Computed values

Crystal; Case; Functional; Remark; Result
bare monoclinic HfO2(-111); "C atom (bonded to 3 F and C; one of 2 alike) of intact adsorbed hexafluoroacetylacetone (enol), coverage 0.76 per nm²"; r2SCAN ΔSCF on r2SCAN+rVV10 geometries; "not checked against measurements; at best metastable, as a reacted form is lower"; "C 1s BE shift relative to the free Hhfac molecule (C bonded to 3 F and C), 2-atom average -1.32 eV; initial-state part of the C 1s shift (relative to C bonded to 3 F and C in gaseous Hhfac, a mean over 2 such atoms) -0.15 eV; final-state (screening) part of the C 1s shift (relative to C bonded to 3 F and C in gaseous Hhfac, a mean over 2 such atoms) -1.17 eV"
trimethylsilyl-passivated SiO2 (101) surface (α-cristobalite model) with 2.4 ≡Si-O-SiMe3 and 2.4 OH per nm²; etch step (*O)Si(CH3)3 + HF(g) + H2O(g) → (*O)SiF(CH3)2 + CH4(g) + H2O(g) (HF replacing CH3, with H2O as the proton's relay), cell area 1.63 nm²; ωB97M-V//r2SCAN+rVV10; not checked against measurements; "ΔEco-ads of the two molecules prior to reaction (negative means binding) -1.33 eV; overall reaction energy, separated reactants to separated products -1.88 eV; energy of reaction from the isolated reactants to the adsorbed products, without desorption -2.32 eV; desorption energy of the two gaseous products together 0.44 eV"
alpha-alumina; complex formed by a native O interstitial and Al-site Hf, charge +2, spin 1/2, about C1 symmetry, nucleus: O with 1 O at 1.35 Å and 3 Al at 1.90 to 2.14 Å, 1.35 Å from the atom with the most spin; DD-PBE0 on HSE06 geometries; -; "isotropic hyperfine parameter a for ¹⁷O -16.6 MHz; uniaxial hyperfine constant b of the oxygen-17 nucleus (A∥ = a + 2b) -29.7 MHz; CQ(¹⁷O) -16.7 MHz; atomic spin population (Voronoi partitioning) 0.135 electrons"
initially bare tetragonal SrTiO3(001), SrO-ended, after adsorbing 5.0 HCl per nm²; removal of one surface atom as SrCl2(g), 1.21 nm² cell; HSE06//r2SCAN+rVV10; "not checked against measurements; a rebuilt layer, which a real surface needn't reach; an upper bound"; lowest removal energy found among the sites, with any ligands supplied by the surface 3.34 eV